Calculated properties

stannite Cu2CdSnSe4 [I-42m], +4.5% uniaxial strain along [001] | SOGGA | lowest optical phonon at the zone centre (negative if imaginary): 44.21 cm⁻¹
K2PbGeBr6 [R3] | hybrid DFT (HSE06) | lowest optical phonon at the zone centre (negative if imaginary): 34.26 cm⁻¹
Cs2HgClBr3 [Immm] | DFT (r2SCAN) | lowest optical phonon at the zone centre (negative if imaginary): 31.75 cm⁻¹ | mean electronic relative permittivity: 3.364 | long-wavelength refractive index (mean over directions): 1.834
HgAl4As4S [R3m] | DFT (r2SCAN) | lowest optical phonon at the zone centre (negative if imaginary): 26.95 cm⁻¹
FeIr2Cd3 [P4/mmm] | DFT (r2SCAN) (remark: not the ground state) | lowest optical phonon at the zone centre (negative if imaginary): 75.29 cm⁻¹
HgZn3S3Te [R3m], -0.8% uniaxial strain along [1-100] | DFT (PBEsol) (remark: doubtful: the cells may differ in a second way, such as a distortion that only some of them made, so their differences needn't come from the stated change) | lowest optical phonon at the zone centre (negative if imaginary): 14.25 cm⁻¹
ScZrW4 [F-43m], -0.75% biaxial strain in the (111) plane | DFT (PBEsol) | lowest optical phonon at the zone centre (negative if imaginary): 130.3 cm⁻¹
AlSc2Hf [P4/mmm] | hybrid DFT (HSE06) | lowest optical phonon at the zone centre (negative if imaginary): 121.5 cm⁻¹
NaAgF6 [R-3m], at p = 1.5 GPa | DFT (r2SCAN) | lowest optical phonon at the zone centre (negative if imaginary): -69.66 cm⁻¹ | mean electronic relative permittivity: 3.554 | long-wavelength refractive index (mean over directions): 1.885
TaV2SiC4 [P3m1] | hybrid DFT (HSE06) | lowest optical phonon at the zone centre (negative if imaginary): 79.56 cm⁻¹
Cu2FeSiS4 [I-42m] | DFT (PBEsol) (remark: not the ground state) | lowest optical phonon at the zone centre (negative if imaginary): 89.32 cm⁻¹
ordered Cd0.8Zn0.2Se0.2Te0.8 [I-4m2], -2.25% biaxial strain parallel to (001) | PET-MAD-S 1.6 (machine-learned potential) | lowest optical phonon at the zone centre (negative if imaginary): 29.57 cm⁻¹
In2GaAsSb2 [P-4m2] | PET-MAD-S 1.6 (machine-learned potential) | lowest optical phonon at the zone centre (negative if imaginary): 35.14 cm⁻¹
FeSi2 [P4/mmm], -1.6% biaxial strain in the (001) plane | DFT (r2SCAN) | lowest optical phonon at the zone centre (negative if imaginary): 246.6 cm⁻¹
CsRb2NbSe3Te [Cm], uniaxially strained by +3% along [010], zero transverse strain | hybrid DFT (HSE06) | lowest optical phonon at the zone centre (negative if imaginary): 21.55 cm⁻¹
ZnMoN2 [P63/mmc], +1.5% biaxial strain in the (10-10) plane | DFT (PBEsol) | lowest optical phonon at the zone centre (negative if imaginary): 46.24 cm⁻¹
CsRb2I3 [P-3m1] | PET-OMAD-S (machine-learned potential) | lowest optical phonon at the zone centre (negative if imaginary): 33.67 cm⁻¹
BeCN2 [I-42d] | DFT (r2SCAN) | lowest optical phonon at the zone centre (negative if imaginary): 141.2 cm⁻¹ | mean lattice thermal conductivity at 300 K: 24.37 W/(m K) | lattice thermal conductivity across the c axis at 300 K: 19.32 W/(m K) | lattice thermal conductivity along the c axis at 300 K: 34.48 W/(m K) | mean lattice thermal conductivity at 300 K with a single isotope of each element: 24.41 W/(m K)
RbZnP [P4/nmm] | optPBE-vdW | lowest optical phonon at the zone centre (negative if imaginary): 37.48 cm⁻¹
SnSe2 [Pa-3] | DFT (r2SCAN) | lowest optical phonon at the zone centre (negative if imaginary): -41.70 cm⁻¹
TaMo3S4Se4 [P3m1] | r2SCAN+D3(BJ) | lowest optical phonon at the zone centre (negative if imaginary): 17.29 cm⁻¹
HfSn3Zr4N2 [Fmmm] | DFT (r2SCAN) | lowest optical phonon at the zone centre (negative if imaginary): -56.13 cm⁻¹
AcAgOSe [P4/nmm], +1% biaxial strain in the (110) plane | DFT (r2SCAN) | lowest optical phonon at the zone centre (negative if imaginary): 38.03 cm⁻¹ | mean electronic relative permittivity: 6.317 | long-wavelength refractive index (mean over directions): 2.514
CdPbTeO6 [P312], in the CdSnTeO6 lattice | hybrid DFT (HSE06) | lowest optical phonon at the zone centre (negative if imaginary): 66.60 cm⁻¹
ordered TiRh2Si0.5Ge0.5 [Cmmm], -0.75% biaxial strain parallel to (001) | hybrid DFT (HSE06) | lowest optical phonon at the zone centre (negative if imaginary): 27.05 cm⁻¹
CsCl-type LiPd, +2% biaxial strain parallel to (111) | DFT-LDA | lowest optical phonon at the zone centre (negative if imaginary): 379.4 cm⁻¹
TiMnCoSn [F-43m], +3% (001) biaxial strain, out-of-plane dimension fixed | PET-OMat-S (machine-learned potential) | lowest optical phonon at the zone centre (negative if imaginary): 187.2 cm⁻¹
Al2CO [I-42d] | DFT (r2SCAN) | lowest optical phonon at the zone centre (negative if imaginary): 280.5 cm⁻¹ | mean lattice thermal conductivity at 300 K: 42.38 W/(m K) | lattice thermal conductivity across the c axis at 300 K: 40.05 W/(m K) | lattice thermal conductivity along the c axis at 300 K: 47.05 W/(m K) | mean lattice thermal conductivity at 300 K with a single isotope of each element: 42.45 W/(m K)
Co2NiAl [P4/mmm], under uniaxial strain of -3% in the [110] direction | hybrid DFT (HSE06) | lowest optical phonon at the zone centre (negative if imaginary): 173.3 cm⁻¹
LaPdCuGa [R3m] | MACE-MPA-0 (machine-learned potential) | lowest optical phonon at the zone centre (negative if imaginary): 63.11 cm⁻¹
NaBaIrH6 [F-43m] | DFT (r2SCAN) | lowest optical phonon at the zone centre (negative if imaginary): 102.0 cm⁻¹ | mean electronic relative permittivity: 3.474 | long-wavelength refractive index (mean over directions): 1.864 | birefringence (extraordinary less ordinary index): 0.000
InLa2Zn3Al4 [P-4m2] | DFT (PBEsol) | lowest optical phonon at the zone centre (negative if imaginary): 71.99 cm⁻¹ | resistivity from phonons at 300 K (in the basal plane): 15.13 μΩ cm | resistivity from phonons at 300 K (along c): 35.60 μΩ cm | electron-phonon coupling constant λ: 0.230 | electrons' mean free path at 300 K: 14.59 nm